Calculated properties

Formula  Symmetry  Case  Theory  Surface energy [J/m2]
LuVO3 perovskite  -  (001)-oriented surface, 10.3-Å-thick slab  r2SCAN  1.75
Ta2Pd3  No. 139  (110)-oriented surface, 6.0-Å-thick slab  SevenNet-l3i5 (machine-learned potential)  1.59
Ti5Cr  No. 65  (100)-oriented surface, 4.5-Å-thick slab  r2SCAN  1.97
TaMo2Si6  C2/m  (100) surface, 5.9 Å film  PET-OMat-S (machine-learned potential)  2.29